When cyclo[C(CH3)(SiH2)CHCHCHCH] adsorbed on Sc/Si-terminated ScSi(010) (axes c < a < b) is calculated with rev-vdW-DF2 (remark: the program warned about an electronic state), the shortest bond from adsorbate Si to surface Sc is 2.79 Å, the shortest bond from adsorbate H to surface Sc is 2.08 Å, the shortest bond from adsorbate C to surface Sc is 2.61 Å, the longest C-C bond length within the adsorbate is 1.56 Å, the C-Si bond length within the adsorbate is 1.99 Å and the longest Si-H bond length within the adsorbate is 1.57 Å.